Computed values

AM05 gives Sn2GeTe3Se (Cm) (remark: doubtful: it includes the strain energy of another functional's geometry) an E_mix (ref. Sn₂GeTe₄ and Sn₂GeSe₄, both C2/m) of -1.453 meV/atom.